First-principles data

rutile GeO2 (space group P42/mnm), Cu on Ge's site, charge -2, spin 1/2, about C2h symmetry, nucleus: O with 3 Ge at 1.87 to 1.90 Å, 4.44 Å from the atom with the most spin, mean of 4 alike | HSE06 | principal ¹⁷O hyperfine value (smallest in size): -0.85 MHz | principal ¹⁷O hyperfine value (middle in size): -0.89 MHz | principal ¹⁷O hyperfine value (largest in size): -2.41 MHz | core-polarization part of the isotropic ¹⁷O hyperfine coupling: 0.29 MHz